First-principles data

- Ga5N3PAs (Imm2): revTPSS density of states within about 0.2 eV of the Fermi level 0.073 states/eV per atom
- AgCu6In (P-6m2): optB86b-vdW density of states within about 0.2 eV of the Fermi level 0.234 states/eV per atom
- NbTaSiC3 (P3m1), cell parameters taken from TaCrSiC3: SCAN+rVV10 density of states within about 0.2 eV of the Fermi level 0.391 states/eV per atom
- CuAg (P4/nmm): rev-vdW-DF2 density of states within about 0.2 eV of the Fermi level 0.280 states/eV per atom
- Pt4Cu (I4/m), -1.6% biaxial strain parallel to (001): r²SCAN density of states within about 0.2 eV of the Fermi level 1.163 states/eV per atom, energy relative to the unstrained cell 4.384 meV/atom, mean in-plane stress, positive in tension -3.349 GPa
- SnMn (P2_13), cell parameters taken from MnGe: DFT-LDA density of states within about 0.2 eV of the Fermi level 0.418 states/eV per atom, spin polarisation near the Fermi level -47.02 %, largest spin moment on one atom 2.250 μB
- ScCoRhSi2 (I-4m2): r²SCAN density of states within about 0.2 eV of the Fermi level 0.421 states/eV per atom
- zinc-blende SnGe, ε_biax = -2.25% in the (110) plane, all other strains zero: mBEEF density of states within about 0.2 eV of the Fermi level 0.010 states/eV per atom, energy relative to the unstrained cell 14.40 meV/atom, mean in-plane stress, positive in tension -3.501 GPa
- Zr3MnO (Pm-3m): BEEF-vdW density of states within about 0.2 eV of the Fermi level 0.875 states/eV per atom, spin polarisation near the Fermi level -23.73 %, largest spin moment on one atom 3.481 μB
- Zr2As2O (C2/m): LAK density of states within about 0.2 eV of the Fermi level 0.153 states/eV per atom
- FeCeGe3 (I4mm), at a pressure of 5 GPa: r2SCAN+rVV10 (remark: doubtful: the average over energy may be far from the value at the Fermi level itself, and can even change the other way) density of states within about 0.2 eV of the Fermi level 0.767 states/eV per atom
- AlGa2AuBa (I-4m2): HSE density of states within about 0.2 eV of the Fermi level 0.352 states/eV per atom
- HfSeTe (P3m1): mBEEF density of states within about 0.2 eV of the Fermi level 0.186 states/eV per atom
- YScCu6 (P4/mmm), on the lattice of YScZn6: r²SCAN density of states within about 0.2 eV of the Fermi level 0.609 states/eV per atom
- CrC (Fm-3m): SCAN density of states within about 0.2 eV of the Fermi level 0.513 states/eV per atom, mean Fermi velocity 2.533 10⁵ m/s, spin polarisation near the Fermi level 75.74 %, largest spin moment on one atom 2.155 μB
- Ga5PBi3Sb (Imm2): DFT-LDA density of states within about 0.2 eV of the Fermi level 0.080 states/eV per atom
- LuIr (P63/mmc), +2.4% uniaxial strain along [0001]: N12 density of states within about 0.2 eV of the Fermi level 0.960 states/eV per atom, mean Fermi velocity 3.215 10⁵ m/s, energy relative to the unstrained cell 2.434 meV/atom, uniaxial stress, positive in tension 1.292 GPa
- Lu3HfPd4 (Cm), +1.6% uniaxial strain along [001]: HSE density of states within about 0.2 eV of the Fermi level 0.455 states/eV per atom, energy relative to the unstrained cell 1.549 meV/atom, uniaxial stress, positive in tension 1.532 GPa
- Cu2LaMg (Fm-3m), +1.2% biaxial strain parallel to (111): r2SCAN+SOC density of states within about 0.2 eV of the Fermi level 0.745 states/eV per atom, mean Fermi velocity 4.216 10⁵ m/s, mean in-plane stress, positive in tension 0.345 GPa
- Ti4NbCo5 (P4/mmm): AM05 density of states within about 0.2 eV of the Fermi level 1.340 states/eV per atom, spin polarisation near the Fermi level -3.68 %, largest spin moment on one atom 0.715 μB
- MgZr3 (I4/mmm), -1.5% biaxial strain in the (001) plane: GGA-PBEsol (remark: doubtful: the average over energy may be far from the value at the Fermi level itself, and can even change the other way) density of states within about 0.2 eV of the Fermi level 0.761 states/eV per atom
- Zn2Au2La (I4/mmm), under uniaxial strain of +0.5% in the [001] direction: vdW-DF-cx density of states within about 0.2 eV of the Fermi level 0.564 states/eV per atom
- Ag3SbTe4 (I-42m): r²SCAN density of states within about 0.2 eV of the Fermi level 0.146 states/eV per atom
- L12 Co3Ti: GGA-PBEsol density of states within about 0.2 eV of the Fermi level 1.396 states/eV per atom, mean Fermi velocity 2.264 10⁵ m/s, spin polarisation near the Fermi level -34.69 %, largest spin moment on one atom 0.892 μB
- LaNiSn2Ge (I4mm): r²SCAN density of states within about 0.2 eV of the Fermi level 0.278 states/eV per atom, Drude plasma energy (mean over directions) 4.048 eV, Drude plasma energy (in the basal plane) 4.692 eV, Drude plasma energy (along c) 2.263 eV, resistivity times mean free path, ρλ (mean over directions) 23.34 10⁻¹⁶ Ω m², resistivity times mean free path, ρλ (in the basal plane) 17.64 10⁻¹⁶ Ω m²
- Ge3Si2C (I-4m2): r2SCAN+D3(BJ) density of states within about 0.2 eV of the Fermi level 0.023 states/eV per atom
- YLaSeP (R3m): r²SCAN density of states within about 0.2 eV of the Fermi level 0.359 states/eV per atom, mean Fermi velocity 6.412 10⁵ m/s, Drude plasma energy (mean over directions) 4.233 eV, Drude plasma energy (in the basal plane) 4.433 eV, Drude plasma energy (along c) 3.802 eV, resistivity times mean free path, ρλ (mean over directions) 19.34 10⁻¹⁶ Ω m²
- L1₂-ordered AgPt3, +1.6% [001] uniaxial strain, lateral dimensions fixed: r²SCAN (remark: doubtful) density of states within about 0.2 eV of the Fermi level 0.899 states/eV per atom
- Ni5Hf (Cmmm), -1.5% biaxial strain parallel to (100): GGA-PBEsol (remark: doubtful: the average over energy may be far from the value at the Fermi level itself, and can even change the other way) density of states within about 0.2 eV of the Fermi level 1.006 states/eV per atom
- SnAuY (P6_3mc): HISS+SOC density of states within about 0.2 eV of the Fermi level 0.117 states/eV per atom
- La4Hf (R-3m), at 2 GPa: GGA-PBEsol density of states within about 0.2 eV of the Fermi level 1.437 states/eV per atom
- CoSn2 (I4/mcm), -1.5% uniaxial strain along [110]: r²SCAN density of states within about 0.2 eV of the Fermi level 0.455 states/eV per atom, energy relative to the unstrained cell 2.525 meV/atom, uniaxial stress, positive in tension -2.921 GPa